DFT results

Si(100)(2×1) with two Cl atoms per dimer (one on each Si), etch step (*Si)2(*SiCl)SiCl + MeOH(g) → (*Si)2(*SiCl)Si(OCH3) + HCl(g) (MeOH replacing Cl), 1.18 nm² surface cell / r2SCAN+rVV10 (remark: its k-points omit Γ, so the gap may be too wide) / vacuum-aligned lowest unoccupied level of the product slab, free of gaseous products -4.40 eV